Calculated properties

compound	space group	case	functional	remark	result
lithium vanadium selenide (Li₃VSe₄)	Imm2	-	MACE-MPA-0 (machine-learned potential)	without LO-TO splitting	highest phonon wavenumber at q = 0 (without LO–TO splitting) 416 cm⁻¹
barium lead manganese oxide (Ba₂PbMnO₆)	P3̄m1	all spins aligned parallel	r2SCAN meta-GGA	-	magnetic moment per atom 0.30 Bohr magnetons per atom
CoMn₂O₄S₂	Cm	ε_[010] = -1.6%, uniaxial	r2SCAN+rVV10	-	electronic density of states near the Fermi level (within about 0.2 eV) 0.269 states/eV per atom; spin polarization near EF -45.90 %; largest local spin magnetic moment μ_spin 2.713 μ_B; strain energy 2.037 meV per atom; tension-positive uniaxial stress -3.240 GPa
C₁₂H₁₆NiO₂Te₈	P1̄	-	HISS	-	electronic density of states near the Fermi level (within about 0.4 eV) 0.124 states/eV per atom